First-principles data

| formula | symmetry | theory | LiGe₂N₃–NaGe₂N₃ mixing energy (Cmc21 endmembers as reference) [meV per atom] |
|---|---|---|---|
| monoclinic LiNaGe₄N₆ | Cm | PET-OMat-S (machine-learned potential) | 10.16 |